First-principles data

[MACE-MPA-0 (machine-learned potential)] Ag3Pt6Rh (space group No. 156): formation energy = 0.02 eV/atom
[HSE06+D3(BJ)] ordered Ti0.5Zr0.5SeTe (space group No. 12): formation energy = -1.16 eV/atom
[LDA] Pt12Rh3Ir (space group No. 44) (remark: doubtful: it includes the strain energy of another functional's geometry): formation energy = 0.36 eV/atom
[r²SCAN] InGeSb (space group No. 186): formation energy = 0.09 eV/atom
[r²SCAN+rVV10] ordered SnS0.5Se1.5 (space group No. 8) (remark: doubtful: it includes the strain energy of another functional's geometry): formation energy = -0.36 eV/atom
[r²SCAN+SOC] ScPt2Al (space group Fm-3m): formation energy = -1.16 eV/atom
[SCAN] Pb6Si3C (space group No. 119) (remark: doubtful: it includes the strain energy of another functional's geometry): formation energy = 0.54 eV/atom
[HSE06+D3(BJ)] Sc2BiSbSe6 (space group Cm) (remark: doubtful: it includes the strain energy of another functional's geometry): formation energy = -1.13 eV/atom